bare Cu(111), reaction Rh(acac)3 → C15H20O6Rh* + H* (by C-H scission; Rh(acac)3 = tris(acetylacetonato)rhodium), 1.48 nm² cell | RPBE//r2SCAN+rVV10 (remark: r2SCAN+rVV10 missed its lab check on barriers) | transition-state level, with the zero of energy at the separated reactants: 3.21 eV
a-SiO2 (4.1 OH/nm²), reaction Co(CO)3(NO) → Co(CO)2(NO)* + CO at a full inhibitor layer of (dimethylamino)trimethylsilane (bound by SiMe3(NMe2) + H* → SiC3H9* + C2H7N; 2.8 per nm²), 1.45 nm² periodic slab, gas held at 10 Pa | transition-state theory on rev-vdW-DF2//r2SCAN+rVV10 (remark: not checked against measurements; one patch of a glass that a learned potential made; the slab has a lower form; with estimated vibrations) | activation energy for reaction out of the adsorbed state from the Arrhenius equation at 250 °C: 1.61 eV | log10 of the forward rate constant from the adsorbed state (s⁻¹) at 250 °C: -2.0 | base-10 logarithm of the reverse rate coefficient in s⁻¹ at 250 °C: 11.5 | log10 of the fraction of impinging molecules that react at 250 °C: -16.3
clean Ru(0001) surface, reaction Hf(NMe2)4 → C8H23HfN4* + H* (by C-H scission; Hf(NMe2)4 = tetrakis(dimethylamido)hafnium) at a full inhibitor layer of 1,3-diisopropylimidazol-2-ylidene (bound by IiPr → C9H15N2* + ½ H2; 1.9 per nm²), 1.57 nm² periodic slab, gas held at 10 Pa | transition-state theory on r2SCAN+rVV10 (remark: not checked against measurements; a product has no bond to the surface, and might desorb; assumes that the H is carried off; with estimated vibrations) | log10(r_net / s⁻¹) per site at 150 °C, competing reactions neglected: -12.4 | log10(r_net / s⁻¹) per site at 250 °C, competing reactions neglected: -11.3 | log10(r_net / s⁻¹) per site at 350 °C, competing reactions neglected: -10.5
amorphous Si3N4 with 4.3×10¹⁴ cm⁻² NH2 and 4.3×10¹⁴ cm⁻² NH, reaction N-H* + Hf(NMe2)4 → N-Hf(NMe2)3* + HNMe2 (Hf(NMe2)4 = tetrakis(dimethylamido)hafnium) at a full inhibitor layer of octylphosphonic acid (bound by OctPO3H2 + NH2* → PC8H18O3* + NH3; 4.3 per nm²), 1.16 nm² periodic slab, gas held at 10 Pa | transition-state theory on HSE06-D3(BJ)//r2SCAN+rVV10 (remark: not checked against measurements; from a constrained structure, not a true saddle; its edge-sharing tetrahedra may be unusually reactive; one patch of a glass that a learned potential made; other bonds change too; the final products' energy is unknown; the slab has a lower form; with estimated vibrations) | log10(r_net / s⁻¹) per site at 150 °C, competing reactions neglected: -152.1 | log10(r_net / s⁻¹) per site at 250 °C, competing reactions neglected: -124.3 | log10(r_net / s⁻¹) per site at 350 °C, competing reactions neglected: -105.4
clean W(110) surface, reaction HfCl4 → HfCl3* + Cl* at a full inhibitor layer of phenol (bound by phenol → C6H5O* + ½ H2; 2.7 per nm²), less one molecule per cell,, 1.48 nm² supercell | r2SCAN+rVV10 | reacting Hf···Cl separation at the transition state: 3.48 Å | reacting Hf···W separation at the transition state: 2.83 Å | reacting Cl···W separation at the transition state: 2.50 Å
model ruthenium native oxide, disordered RuO2 on Ru(0001), OH density 3.8 per nm², reaction AlMe2(OiPr) → C5H12AlO* + H* (by C-H scission; AlMe2(OiPr) = isopropoxodimethylaluminium), 1.57 nm² periodic slab, gas held at 10 Pa | transition-state theory on optB88-vdW//r2SCAN+rVV10 (remark: r2SCAN+rVV10 missed its lab check on sticking probabilities; a lower, reacted state exists; its electronic state is in doubt; one patch of a glass that a learned potential made; other bonds change too; the adsorbed molecule has a nearly broken bond; the reference surface relaxed to a lower form; with estimated vibrations) | log10 of the forward rate constant from the adsorbed state (s⁻¹) at 250 °C: -6.5
a-HfO2 (6.7 OH/nm²), reaction HfCl4 → HfCl3* + Cl* at a full inhibitor layer of hexafluoroacetylacetone (enol) (bound by Hhfac + OH* → C5HO2F6* + H2O; 2.5 per nm²), less one molecule per cell,, 1.19 nm² periodic slab, gas held at 10 Pa | transition-state theory on r2SCAN+rVV10 (remark: not checked against measurements; one patch of a glass that a learned potential made; the product can fall back, so it assumes a further step that takes 1 s; the reference layer relaxed to a lower form; with estimated vibrations) | log10(r_net / s⁻¹) per site at 150 °C, competing reactions neglected: 3.3 | log10(r_net / s⁻¹) per site at 250 °C, competing reactions neglected: 2.7 | log10(r_net / s⁻¹) per site at 350 °C, competing reactions neglected: 1.8
(110) face of silicon in which every outermost atom carries one hydrogen atom, reaction Si-H* + GeCl4 → Si-GeCl3* + HCl, 1.25 nm² supercell | r2SCAN+rVV10 | dTS(H–Cl) of the bond formed in the reaction: 1.80 Å | dTS(Ge–Si) of the bond formed in the reaction: 2.82 Å | dTS(Si–H) of the bond cleaved in the reaction: 1.79 Å | dTS(Ge–Cl) of the bond cleaved in the reaction: 2.61 Å | TS imaginary frequency (lower bound): 821 cm^-1
(2×1)-O/Mo(110) with 1/2 ML of O at 3-fold sites, tetrakis(ethylmethylamido)hafnium adsorbed, 1.12 nm² supercell | RPBE//r2SCAN+rVV10 (remark: not checked against measurements; crowded by its periodic images) | adsorption energy for molecular (undissociated) adsorption, negative if favourable: 1.53 eV
clean TiN(100) surface, reaction C2H5S* → C2H5* + S* at a full inhibitor layer of diethyl sulfide (bound by Et2S → C2H5S* + C2H5*; 2.2 per nm²), 1.78 nm² supercell | RPBE//r2SCAN+rVV10 (remark: r2SCAN+rVV10 missed its lab check on layers' densities and losses; the products may lie far above their lowest places; the reference surface relaxed to a lower form) | ΔEr (products adsorbed on the surface): 0.94 eV
a-Al2O3 (7.2 OH/nm²), Mo(CO)6 adsorbed on a full inhibitor layer of trimethoxy(phenyl)silane (bound by SiPh(OMe)3 + H* → SiC8H11O2* + CH4O; 1.8 per nm²), 1.11 nm² periodic slab, gas held at 10 Pa | transition-state theory on rev-vdW-DF2//r2SCAN+rVV10 (remark: not checked against measurements; one patch of a glass that a learned potential made; the slab has a lower form; with estimated vibrations) | log10(equilibrium coverage) of the molecularly adsorbed species at 250 °C, as a fraction of sites and with reactions neglected: -9.1
clean Ir(111) surface, reaction HfCl4 → HfCl3* + Cl* at a full inhibitor layer of (dimethylamino)trimethylsilane (bound by SiMe3(NMe2) → SiC5H14N* + ½ H2; 1.9 per nm²), less one molecule per cell,, 1.59 nm² periodic slab, gas held at 10 Pa | transition-state theory on optB88-vdW//r2SCAN+rVV10 (remark: not checked against measurements; the product can fall back, so it assumes a further step that takes 1 s; with estimated vibrations) | log10(r_net / s⁻¹) per site at 150 °C, competing reactions neglected: -2.8 | log10(r_net / s⁻¹) per site at 250 °C, competing reactions neglected: -2.2 | log10(r_net / s⁻¹) per site at 350 °C, competing reactions neglected: -1.7